Calculated properties

When the homogeneous gas-phase protolytic reaction between Ta(CH$_{3}$O)$_{2}$(NH$_{2}$)$_{3}$ and NH$_{3}$ producing Ta(CH$_{3}$O)(NH$_{2}$)$_{4}$ and CH$_{3}$OH is calculated with CCSD(T)//ωB97X-D3(BJ) (remark: the same calculation in ωB97M-V missed its lab check on transition metals' reaction enthalpies), the Δ$_{r}$H(298 K) is 84.8 kJ mol⁻¹.